DFT results

With r2SCAN, we obtain for potassium lithium palladium hydride (K$_{2}$Li$_{2}$PdH$_{4}$) in I4/mmm a mass density of 2.56 g cm⁻³, a decomposition energy ΔE$_{d}$ (compound minus competing phases) of 41 meV atom⁻¹ and an atomisation energy per atom of 2.38 eV per atom.
Calculations on lithium beryllium nitride (LiBeN) in Pnma with r2SCAN yield a mass density of 1.92 g cm⁻³, a decomposition energy ΔE$_{d}$ (compound minus competing phases) of 38 meV atom⁻¹ and an atomisation energy per atom of 4.35 eV per atom.
Experiment gives ZrCr2 (phase not stated) a density of 6.8 g/cm³. With PBE, we obtain for C14 ZrCr2 in P63/mmc a mass density of 7.13 g cm⁻³, a decomposition energy ΔE$_{d}$ (compound minus competing phases) of 18 meV atom⁻¹, an atomisation energy per atom of 4.83 eV per atom and a DOS(E$_{F}$) of 0.69 per eV per atom.
Calculations on GeCl$_{4}$ in I-43m with r2SCAN yield a mass density of 1.88 g cm⁻³ and an atomisation energy per atom of 2.90 eV per atom.
Calculations on In$_{7}$IrSiO$_{8}$ in F-43m with PBE yield a mass density of 7.14 g cm⁻³, a decomposition energy ΔE$_{d}$ (compound minus competing phases) of -37 meV atom⁻¹ and an atomisation energy per atom of 4.60 eV per atom.
As measured, CrO3 (Ama2) has a cohesive energy of 1733.6 kJ/mol (standard enthalpy of atomisation at 298 K). As measured, CrO3 (orthorhombic, Ama2) has a density of 2.81 g/cm³. With PBE, we obtain for chromium oxide (CrO$_{3}$) in R3m a mass density of 2.27 g cm⁻³, a decomposition energy ΔE$_{d}$ (compound minus competing phases) of 578 meV atom⁻¹ and an atomisation energy per atom of 4.45 eV per atom.
Measurements on VF3 (hexagonal, R-3c) find a density of 3.363 g/cm³. With r²SCAN+U, we obtain for vanadium fluoride (VF$_{3}$) in Cmcm a mass density of 3.03 g cm⁻³ and a decomposition energy ΔE$_{d}$ (compound minus competing phases) of 6 meV atom⁻¹.
Calculations on hafnium manganese phosphide (HfMnP) in Pnma with r2SCAN yield a mass density of 10.23 g cm⁻³, a decomposition energy ΔE$_{d}$ (compound minus competing phases) of -86 meV atom⁻¹, an atomisation energy per atom of 5.37 eV per atom and a DOS(E$_{F}$) of 0.21 per eV per atom.
Experimentally, CsLuO2 (phase not stated) has a density of 7.8 g/cm³. Calculations on cesium lutetium oxide (CsLuO$_{2}$) in P4/nmm with r²SCAN+rVV10 yield a mass density of 6.91 g cm⁻³, a decomposition energy ΔE$_{d}$ (compound minus competing phases) of 50 meV atom⁻¹ and an atomisation energy per atom of 5.67 eV per atom.
With r2SCAN, we obtain for copper nickel oxide (Cu$_{2}$NiO$_{3}$) in C2/c a mass density of 6.74 g cm⁻³, a decomposition energy ΔE$_{d}$ (compound minus competing phases) of 41 meV atom⁻¹ and an atomisation energy per atom of 4.35 eV per atom.
Calculations on YNiBC in P4/nmm with r²SCAN+rVV10 yield a mass density of 5.92 g cm⁻³, a decomposition energy ΔE$_{d}$ (compound minus competing phases) of -27 meV atom⁻¹, an atomisation energy per atom of 6.44 eV per atom and a DOS(E$_{F}$) of 0.16 per eV per atom.
With r2SCAN, we obtain for orthorhombic CeCo2Ni3 in Cmmm a mass density of 8.88 g cm⁻³, a decomposition energy ΔE$_{d}$ (compound minus competing phases) of 77 meV atom⁻¹, an atomisation energy per atom of 4.71 eV per atom and a DOS(E$_{F}$) of 1.01 per eV per atom.